Calculated properties

| crystal | symmetry | system | functional | remark | result |
|---|---|---|---|---|---|
| PbSiO4 | F-43m | - | DFT-PBE | - | ΔE<sub>f</sub> -1.43 eV per atom |
| CsRbBa2Cl6 | P4/mmm | - | PW91 | doubtful: it includes the strain energy of another functional's geometry | ΔE<sub>f</sub> -2.28 eV per atom |
| SrAl2SnO6 | P-3m1 | - | MACE-MPA-0 (machine-learned potential) | without LO-TO splitting | highest Γ-point phonon frequency 886 1/cm |
| H4ScNF4 | I4/mcm | at 6 GPa | DFT (LDA) | doubtful | hole effective mass (harmonic mean over directions) 1.374 m_e |
| Hf2MoTi2N5 | Imm2 | - | DFT-PBEsol | - | electronic density of states near the Fermi level (within about 0.2 eV) 0.497 states/eV per atom |
| silver tantalate (AgTaO<sub>3</sub>) | Cmcm | - | DFT-PBE | - | calculated direct band gap 1.918 eV |
| NbHfCSi | R3m | - | SevenNet-l3i5 (machine-learned potential) | - | ΔE<sub>f</sub> -0.71 eV per atom |
| In3TeSeS | Cm | at 1.5 GPa | TPSS | - | hole effective mass (harmonic mean over directions) 0.243 m_e |
| AuCuI2 | P3m1 | - | DFT-PBE | without LO-TO splitting | highest Γ-point phonon frequency 136 1/cm |
| Zr2HfCN2 | I4/mmm | - | PET-OMat-S (machine-learned potential) | - | ΔE<sub>f</sub> -1.58 eV per atom |
| CoVSi<sub>2</sub> | P4/mmm | - | PET-OMat-S (machine-learned potential) | - | incompressibility 181 GPa |
| TiAlO3 | No. 161 | fixed AlInO3 cell | DFT (LDA) | - | total magnetic moment per atom 0.20 μ_B/atom |
| VNbO4 | Cmmm | spins ferromagnetic | DFT-PBEsol | - | volume 10.8 Å3/atom |
| Sn<sub>4</sub>Pt | Ccce | biaxially strained by +1% in the (001) plane | rev-vdW-DF2 | - | electronic density of states near the Fermi level (within about 0.2 eV) 0.366 states/eV per atom; direction-averaged in-plane stress σ<sub>ip</sub> (positive for tension) 1.128 GPa |
| Pb2TiNbO6 | Amm2 | - | DFT-PBEsol | - | crystal density 8.504 g cm⁻³; mean nearest-neighbour (NN) spacing 2.083 angstrom; lattice parameter a 3.999 angstrom; cell length b 7.977 angstrom; c 7.971 angstrom; avg. NN distance at the Nb site (6 neighbors) 2.000 angstrom |
| WNb<sub>3</sub>HfC<sub>5</sub> | R3m | biaxially strained by +1% in the (0001) plane | DFT-r2SCAN | - | electronic density of states near the Fermi level (within about 0.2 eV) 0.290 states/eV per atom |